[DFT-PBEsol] NaBiSeTe (space group R3m): formation energy = -0.6 eV per atom
[evGW0@r2SCAN] ZrSn3S6Se2 (space group R-3m): computed minimum direct band gap = 1.606 eV